Computed values

DFT (r2SCAN) gives Fe2Pt3Al (space group P4/mmm, tetragonal) a bulk modulus of 213 GPa.

DFT (r2SCAN) gives ZrTi5ON5 (space group Cm, monoclinic) (spin polarization neglected) a density of 5.76 g/cm³, a cohesive energy of 6.71 eV/atom and a states at Fermi level of 0.408 per eV per atom.